DFT results

triclinic C6H12O2 [P-1], Cl_{O}, 2i position, fractional coordinates 0.37, 0.2, 0.49
functional: r²SCAN+rVV10 with HSE06 band edges
unpaired electron number in the q = +1 state: 0.00
unpaired electron number in the q = 0 state: 1
unpaired electron number in the q = -1 state: 0.00

cubic magnesium silicide, N_{Si}
functional: r²SCAN with HSE06 band edges
unpaired electron number in the q = +1 state: 0.00
unpaired electron number in the q = 0 state: 1